Computed values

r²SCAN with HSE06 band edges run on crystalline Ru3Ta gate electrode on a-HfSiO4, interfacial oxygen 2 nm⁻² (remark: a learned potential made the glass; doubtful) finished: barrier height Φ_Bp = 4.141 eV
r²SCAN+rVV10 run on cubic CuI (100) on CdSnP2 (100), coincidence cell 3 finished: work of separation W_sep = 1.01 J m-2, smallest atom-to-atom distance between the two slabs = 2.18 Å, interface dipole = 0.71 eV
r²SCAN+rVV10 run on PdSeO3 in bilayer form finished: W_sep = 0.404 J m-2, tangential stiffness = 40.4 GPa/nm, interlayer gap measured between outermost atom centers = 2.088 Å
r²SCAN run on Ca2In/AlN (000-1) interface finished: areal energy density of the interface = 1.25 J m-2